Simulation summary

(101) surface of α-cristobalite SiO2 with 4.9 Q³ silanols/nm², loss peak (mostly the O-H stretch of weakly hydrogen-bonded OH bonded to Si; the higher in wavenumber of 2 such) in the infrared difference spectrum (after less before, reacting groups only, field normal to the surface, 20 cm-1 line width) of the step Al-O-H* + HfCl4 → Al-O-HfCl3* + HCl (earlier: AlMe3 monomer binds at O-H and loses Me as CH4, then H2O replaces the grafted group's Me with OH, releasing CH4 (twice)), cell area 1.6 nm²
functional: r²SCAN+rVV10
remark: not checked against measurements; the product may have lower forms
infrared intensity lost (per cell, as that of one line of the same height): 35 km/mol